Computed values

Q: What does r²SCAN ΔSCF on r²SCAN+rVV10 geometries give for a surface O atom (bonded to 3 Ru, and to Mg of the adsorbate; 0.1 Å above the adsorbate-free surface's top heavy atom) beside intact adsorbed MgCp2 on O(2×2)/Ru(0001) surface with hcp-site O at 1/4 ML coverage (θ = 0.99 nm⁻²) (remark: its lab check passed, but had no case like this; partly dissociated, with a bond stretched by over 18%)?
A: The O 1s core-level binding energy (CLBE, Fermi-level reference, aligned to one measured peak) is 530.41 eV.

Task: estimate the DFT (r2SCAN) result for a Ga atom (with a share of the trapped electrons; neighbours O at 1.87, 1.89 and 1.90 Å; nearest metal In at 2.57 Å; 3.64 Å from the defect) at interstitial H (charge -1; as a hydroxyl; nearest metals Ga at 2.3 Å, In at 2.7 Å, Ga at 2.9 Å, In at 2.9 Å and Ga at 2.9 Å) in amorphous 2:2:1 indium-gallium-zinc oxide (remark: not checked against measurements; a learned potential made the glass; metals trap two of the electrons, and in HSE06 such forms are almost never as stable as charge +1; without the cell's charged background, about 0.2 eV higher per unit of positive charge; with the core hole its sign may differ).
Answer: Ga 1s XPS binding energy shift (initial-state approximation) referenced to the mean of all Ga sites in the defect-free film -0.16 eV and initial-state contribution to the Ga 1s binding energy shift, referenced to the same atom with no defect present -0.45 eV

Task: estimate the ωB97M-V without VV10//ωB97X-D3(BJ) result for gaseous SiH2(tBu) (name: (tert-butyl)dihydridosilicon).
Answer: dipole moment 0.94 D

Task: estimate the DFT (r2SCAN) result for an In_Si center in Si (most favourable atomic arrangement for each defect charge).
Answer: principal value of the isotropic elastic dipole tensor, P, for q = -1 and EF = E_VBM (positive = expansive) 6.9 eV

Q: What does hybrid DFT (HSE06) give for H_i in low-density a-InGaZnO4 (ρ = 5.24 g/cm³) (mean over 3 sites with 1 In + 1 Ga + 1 Zn around the hydroxyl's O) (remark: a learned potential made the glass; not checked against measurements)?
A: The lowest single-hop barrier for proton transfer to another O, charge +1 is 0.47 eV.

Task: estimate the HSE06 + one-dimensional multiphonon theory result for an Au_Si center in 4H-CSi (at the h site of Si, total magnetic moment 3 μ_B for q = 0 and 2 μ_B for q = -1) (remark: other routes probably dominate; such values missed their lab check badly, and real capture can be far faster).
Answer: direct multiphonon hole capture cross-section at room temperature, charge state -1 1.4e-24 cm², direct multiphonon hole capture cross-section at 150 K, charge state -1 1e-24 cm², direct multiphonon hole capture cross-section at 450 K, charge state -1 3.3e-24 cm², Cp (300 K, direct multiphonon capture, defect charge q = -1 before capture) 1.3e-17 cm³/s and Ea(σp) near 300 K, q = -1 before capture 0.04 eV

Task: estimate the ωB97M-V//ωB97X-D3(BJ) result for the bimolecular gas-phase exchange Ta(CH3)3Cl2 + Si2H6 → TaH(CH3)2Cl2 + CH3SiH2SiH3.
Answer: κ_Eckart (highest TS, 100 °C) 1, κ_Eckart (highest TS, 200 °C) 1, κ_Eckart (highest TS, 300 °C) 1 and κ_Eckart (highest TS, 400 °C) 1

Q: What does ωB97M-V/SMD//B3LYP-D4 with no outer waters and a literature proton hydration energy give for the aqueous equilibrium [FeCl3(H2O)2]⁻ ⇌ [FeCl3(OH)]²⁻ + H2O + H⁺ (remark: this method missed its lab check; the method's mean absolute error on like measurements is 4.1 log units)?
A: The acidity constant pK_a at 25 °C is 9.8 and the ΔG° of reaction at 25 °C is 56.1 kJ/mol.

Task: estimate the PBE0-D3(BJ) on r²SCAN+rVV10 geometries result for the reaction P-O + HCl → P-Cl + H-O of one molecule with one P-O bond in P2O5-SiO2 glass with an atomic ratio Si:P of 8:1 (model composition Si32P4O74) (one typical scissile bond of 1.57 Å, first coordination shell of the attacked P: 4 O, of the leaving O: 1 P and 1 Si subtending 122°) (remark: the glass is a bond-switching model).
Answer: theoretical band gap at Γ of the host cell before the molecule is added 7.85 eV, theoretical cell bandgap at the Γ point with the molecule adjacent, prior to reaction 7.86 eV, theoretical band gap Eg at Γ for the transition structure 6.29 eV and theoretical product-state energy gap of the cell at the Gamma point 7.65 eV

Task: estimate the PBEsol on r²SCAN+rVV10 geometries result for a free-standing ZrO2 slab (parent phase: polar orthorhombic Pca21, orientation: (101), cation layers: 8) (polar axis along c, 3 NH3 adsorbed on each surface per 37 Å² cell) (remark: not checked against measurements; includes the effect of the field from its faces' net charge; it may have no barrier to the lower form; only metastable).
Answer: surface excess energy per unit area relative to the parent crystal and gaseous NH3 at 0 K, averaged over both sides 0.525 J/m2, relative energy (references: bulk monoclinic P21/c and free NH3, 0 K) 204.3 meV per cation and binding energy per adsorbed NH3 relative to the pristine film (negative for favorable binding) -0.971 eV

Q: What does HSE06 on r²SCAN geometries give for Mg interstitial in a-Al3O3N (+2 charge state, Fermi level at the middle of the gap, averaged over supercells using the most stable site in each) (remark: not checked against measurements; a learned potential made the glass; the glass settled further in some cells)?
A: The incorporation energy relative to an isolated Mg atom is -3.01 eV.

Q: What does r²SCAN+rVV10 give for polar orthorhombic (Pca21) Hf0.5Zr0.5O2 with La on 3.12% of the cation sites, Y on 3.12% of the cation sites and compensating vacancies on 1.56% of the O sites (stress-free, one quasi-random Hf15Zr15LaYO63 cell) (remark: not checked against measurements)?
A: The average high-frequency dielectric constant ε∞ is 4.85.

Task: estimate the r²SCAN with HSE06 band edges result for a F_i center in t-HfO2 (optimal growth conditions for doping, F at -2.83 eV on a chemical-potential scale where the pure element is 0) (remark: a lower state may be missing; not checked against measurements).
Answer: charge-state +3 formation energy (EF at the VB maximum) -2.53 eV, charge-state +1 formation energy (EF at the VB maximum) 0.28 eV and charge-state -1 formation energy (EF at the VB maximum) 4.14 eV

Task: estimate the DFT (r2SCAN) result for an In atom (bonded to 5 O; 3.84 Å from the defect) at an O vacancy (charge +2; the missing O was bonded to 3 In and 1 Zn; nearest metals In at 2.1 Å, Zn at 2.5 Å, In at 2.6 Å, In at 2.6 Å and In at 3.5 Å) in non-crystalline In-Zn oxide of metal composition In:Zn = 1:1 (remark: not checked against measurements; a learned potential made the glass; includes a lasting rearrangement of the glass; without the cell's charged background, about 0.2 eV higher per unit of positive charge; with the core hole its sign may differ).
Answer: In 1s XPS binding energy shift (initial-state approximation) referenced to the mean of all In sites in the defect-free film -0.06 eV and initial-state contribution to the In 1s binding energy shift, referenced to the same atom with no defect present -0.18 eV

Q: What does r²SCAN+rVV10 give for an SnS-type monolayer of GeS (at +4% strain along the zigzag axis with the other axis held, relaxed from a polar start) (remark: not checked against measurements)?
A: The d_min(Ge–S) for Ge with CN = 5 is 2.39 Å and the maximum Ge–S bond length for Ge with coordination number 5 is 3.53 Å.

Task: estimate the HSE06-D3(BJ)//r²SCAN+rVV10 result for the reaction O-H* + Mo(NMe2)4 → O-Mo(NMe2)3* + HNMe2 (Mo(NMe2)4 = tetrakis(dimethylamido)molybdenum) at a full inhibitor layer of acetic acid (bound by AcOH + OH* → C2H3O2* + H2O; 3.4 per nm²) on amorphous SiO2 with 4.1 OH per nm² (1.45 nm² cell) (remark: not checked against measurements; one patch of a glass that a learned potential made; the slab has a lower form).
Answer: E(adsorbed products) − E(separated reactants) -0.06 eV and reaction energy from the separated reactants to the separated products 0.06 eV

Q: What does a collision-limit estimate on r²SCAN-D4//PBE0-D3(BJ) give for the gas-phase reaction AlMe2(dmae) → AlMe2 + dmae (dmae: 2-dimethylaminoethoxo) (remark: not checked against measurements)?
A: The log10(k∞,max/s⁻¹) at 200 °C is -37.1, the log10(k∞,max/s⁻¹) at 300 °C is -27.0 and the log10(k∞,max/s⁻¹) at 400 °C is -20.0.

Task: estimate the hybrid DFT (HSE06) result for the F_O-Al_Hf complex in HfO4Zr (space group Pc) (ordered phase of the alloy, minimum-energy defect configuration at each q) (remark: the supercell may bias an open shell's anisotropy; not checked against measurements).
Answer: ε(0/-1) − E_VBM at ΔV/V = -1.5% (hydrostatic) 5.484 eV, ε(0/-1) − E_VBM at ΔV/V = +1.5% (hydrostatic) 5.382 eV, ε(0/-1) − E_VBM at +2% biaxial (001) strain 5.360 eV, Fermi level above EV at which the stable charge state changes between 0 and -1, at -1% strain under uniaxial stress along [100] 5.402 eV and Fermi level above EV at which the stable charge state changes between 0 and -1, at +1% strain under uniaxial stress along [100] 5.453 eV

Task: estimate the DFT (PBEsol) result for structurally amorphous Al4Ca (prepared by the melt-quenching technique) (remark: a learned potential made the glass).
Answer: shortest d(Ca–Ca) 3.20 Å, separation of the closest Ca–Al pair 2.90 Å and shortest d(Al–Al) 2.52 Å

Task: estimate the DFT (r2SCAN) result for 4H-SiC (P63mc) doped with tin to 1.0×10²¹ cm⁻³ (2.08% of the carbon sites) (periodically repeated neutral dopants, h site coordinated by 4 Si, r2SCAN lattice constants of the pristine host, site symmetry 3m, no SOC) (remark: not checked against measurements; another form is close in energy, and other methods may prefer it).
Answer: EC(doped) − EC(undoped) with the host cores aligned -0.038 eV, spectral weight retained by the conduction band edge 95 % and Sn-projected weight of the conduction-band edge 3.1 %

Task: estimate the transition-state theory on r²SCAN+rVV10 result for the reaction GaCH3(g) + H* → GaH(CH3)* (insertion in a surface bond) at a surface Ga atom on hydrogen-covered GaN(0001) (three-quarters of the surface atoms H-terminated, A = 1.05 nm² per cell) (remark: not checked against measurements).
Answer: common logarithm of the rate constant in s⁻¹ for the adsorbed reactant to cross the barrier at 700 °C 5.2, common logarithm of the rate constant in s⁻¹ for the adsorbed reactant to cross the barrier at 900 °C 6.5 and common logarithm of the rate constant in s⁻¹ for the adsorbed reactant to cross the barrier at 1100 °C 7.4

Q: What does HSE06 on r²SCAN+rVV10 geometries give for wurtzite ZnO, 180° domain wall, (10-10) wall plane (IDB* boundary on {10-10}, -4% equibiaxial strain ⊥ c) (remark: not checked against measurements)?
A: The γDW is 176.8 mJ/m² and the activation energy per unit area for moving the entire domain wall one step is 380.6 mJ/m².

Task: estimate the DFT (r2SCAN) result for a Hg_Sn center in rutile O2Sn (charge -2, atom: Sn with 6 O at 1.98 to 2.09 Å, 3.2 Å from the defect).
Answer: ground-state Bader charge of Sn 2.58 e and Bader charge difference Δq of Sn (defective minus pristine crystal) 0.00 e

Q: What does transition-state theory on rev-vdW-DF2//r²SCAN+rVV10 give for the reaction SiH3(NSi2H6) → SiH2(NSi2H6)* + H* on bare (110) face of tungsten (A = 1.13 nm², P = 10 Pa) (remark: this method missed its lab check on sticking probabilities)?
A: The log kb (base 10, backward reaction, s⁻¹) at 250 °C is 9.6 and the log10 of the reaction probability per impingement at T = 250 °C is 0.0.